Simulation summary

## O dangling bond (backed by one Si) with Cl in place of the O near the interface of SiO2 on Si(110), depth in a-SiO2 = 5.8 Å, relative to interface 1
HSE06 results
remark: one site in one model; shallow levels aren't counted
charge state of lowest formation energy over the whole Si band gap: 0.00 e